First-principles data

At the r²SCAN level, Ba4Lu2O4(O2)3 (C2/m) shows an E_f of -2.58 eV per atom.
At the r²SCAN level, gallium vanadium oxide (Ga3VO7) (C2) shows an ion-clamped dielectric constant (r²SCAN) of 4.21.
At the r²SCAN level, sodium indium ruthenium oxide (NaIn4Ru3O14) (C2) shows a shear modulus of 78 GPa and a Young's modulus E of 200 GPa.
According to r²SCAN, chromium manganese germanide (Cr2MnGe) (I4/mmm) has a total magnetic moment per atom of 0.68 μB per atom.
According to r²SCAN, the (211) facet of intermetallic Fe2CoNi (Fm-3m) has a surface energy σ of 2.41 J/m².
According to r²SCAN, Ba3SrCu2Se4 (P21) has a total magnetic moment per atom of 0.00 μB per atom.
At the r²SCAN level, indium niobium oxide (In2NbO5) (Pc) shows a calculated density of 6.11 g/cm^3, an energy above the convex hull of competing phases of 40 meV/atom and an energy of cohesion of 5.41 eV per atom.
At the r²SCAN+U level, iron gallium oxide (Fe3GaO6) (Ia-3) shows a maximum on-site magnetic moment of 3.96 μB, a magnetization of 0.00 T and a magnetic energy difference ΔE = E_other − E_FM (lowest-energy other order) of -82 meV per magnetic atom.
According to r²SCAN, ZnBe2Si3N6 (C222) has an E_f of -1.20 eV per atom.
According to r²SCAN+U, copper titanium fluoride (CuTiF6) (P-1) has a maximum on-site magnetic moment of 0.83 μB, a magnetization of 0.00 T and a magnetic energy difference ΔE = E_other − E_FM (lowest-energy other order) of -1 meV per magnetic atom.
At the r²SCAN level, Na4Cu2NiF10 (P-1) shows a calculated band gap of 1.16 eV.
According to r²SCAN+rVV10, Ge3Se4 (C2/m) has an average volume per atom of 26.7 Å³/atom.
At the r²SCAN+rVV10 level, Y4FeAs4O (I4mm) shows an average volume per atom of 21.3 Å³/atom.
When Zn2SiO4 (willemite, R-3) is measured, the formation enthalpy is -1636.5 kJ/mol (298 K). According to r²SCAN, Zn2SiO4 (P2_1/c) has an E_f of -2.20 eV per atom.
At the r²SCAN+rVV10 level, TiGeO3 (R-3) shows an E_f of -2.48 eV per atom.
According to r²SCAN, intermetallic Ti9Mo3Al4 (Pm-3m) has a compression modulus of 144 GPa.
At the r²SCAN+rVV10 level, Sc2TiO5 (Pmmn) shows an E_f of -3.66 eV per atom.
At the r²SCAN level, LiBeSc5V2N8 (P3m1) shows an E_f of -1.68 eV per atom.
At the r²SCAN+rVV10 level, nickel carbide (NiC) (P-3m1) shows a calculated density of 6.24 g/cm^3, an energy above the convex hull of competing phases of 41 meV/atom, an energy of cohesion of 6.27 eV per atom and a D(E_F) of 0.56 per eV per atom.
At the r²SCAN+U level, gamma-Fe2SiO4 (Fd-3m) shows a magnetization of 0.00 T and a magnetic energy difference ΔE = E_other − E_FM (lowest-energy other order) of -10 meV per magnetic atom.
At the r²SCAN level, the (11-1) facet of silver scandium aluminum oxide (Ag2ScAlO4) (P2/m) shows an ionization potential (IP) of 5.18 eV.
According to r²SCAN+U, LiFeAsO4 (Pc) has an E_f of -1.74 eV per atom.
At the r²SCAN+rVV10 level, Ni3GeS5 (Pmn21) shows an E_f of -0.44 eV per atom.
According to r²SCAN, TaVO3F4 (P3m1) has a shear modulus of 20 GPa and a Young's modulus E of 47 GPa.